Al on Hf's site near the interface of monoclinic HfO2(001) on amorphous SiO2, 0.6 Å into monoclinic HfO₂ from interface 2, site bonded to 7 O by TASK (remark: one site in one model; one charge is only metastable; involves a charge at which the stack's own anions bond to each other; the same calculation in HSE06 missed its lab check) -> trap energy above the monoclinic HfO₂ valence band, +1/0 transition -0.04 eV